Simulation summary

Crystal	Space group	Theory	Remark	Enthalpy of mixing ΔH$_{mix}$ from the Pnma end members CsPbI$_{3}$ and RbPbI$_{3}$ [meV atom⁻¹]
CsRb$_{3}$Pb$_{4}$I$_{12}$	Pm, #6	AM05	doubtful: it includes the strain energy of another functional's geometry	-0.134